Simulation summary

At the HSE06, with r2SCAN's spin-orbit correction level, MgInGaTe2Se2 (No. 5) (wavelength: 430, thickness: 400, diameter: 20, bias: 0.8, gap: HSE06, bands: semilocal) shows a computed energy gap of the photodiode's absorbing layer of 1.85 eV.